Simulation summary

hexagonal titanium niobium nitride (TiNb2N3) [P-6m2], on the lattice of TiW2N3
functional: LDA
N(E) within ~0.2 eV of E_F: 0.361 states/eV per atom

tetragonal tungsten molybdenum carbide (WMoC) [I-4m2]
functional: LDA
N(E) within ~0.2 eV of E_F: 0.398 states/eV per atom

Ti2CSn MAX phase, +2% uniaxial strain along [0001]
functional: PW91
N(E) within ~0.2 eV of E_F: 0.484 states/eV per atom

hexagonal Ba-Al-Ga compound BaAlGa [P-6m2]
functional: r²SCAN
N(E) within ~0.2 eV of E_F: 0.580 states/eV per atom
Fermi-surface average of v_F: 3.344 10⁵ m/s
isotropic shear modulus μ (Hill approximation): 28.19 GPa
Hill-averaged Young's modulus: 68.47 GPa
single-crystal elastic constant C11: 86.25 GPa
single-crystal elastic constant C12: 28.20 GPa